Simulation summary

crystal; space group; functional; difference between the direct and fundamental band gaps (HSE06+SOC) [eV]; spin–orbit lowering of the HSE06 gap Eg [eV]
ScNiAs; F-43m; HSE06 with spin-orbit coupling; 0.94; 0.03
trigonal RbAu3Se2; No. 164; HSE06 with spin-orbit coupling; 0.47; 0.22
rhombohedral CdAlSbTe; No. 160; HSE06 with spin-orbit coupling; 0.00; 0.26
monoclinic KTlO; No. 12; HSE06 with spin-orbit coupling; 0.64; 0.02